Calculated properties

Au2In3(10-11) surface (P63/mmc, no. 194) was studied in r2SCAN meta-GGA, where its γ_surf equals 0.75 J m⁻².

GaSi4C4N(10-2) surface (C2, no. 5) was studied in r2SCAN meta-GGA, where its γ_surf equals 2.90 J m⁻².

Within r2SCAN+rVV10, the (101) surface of anti-Ruddlesden–Popper Ca4As2O (I4/mmm) is found to have a γ_surf of 0.95 J m⁻².

Within r2SCAN meta-GGA, Ga4As2O9(221) surface (Cccm, no. 66) is found to have a γ_surf of 0.90 J m⁻².